DFT results

Zr2Pt3Si4 in Cmce by DFT (r2SCAN) → ω_p 2.67 eV, √⟨v_F²⟩ 3.58 ×10⁵ m/s, product of resistivity and mean free path 28.7 ×10⁻¹⁶ Ω m², lowest free-carrier plasma energy 1.75 eV, largest principal value of ω_p 3.21 eV, resistivity × MFP along the best axis 22.2 ×10⁻¹⁶ Ω m²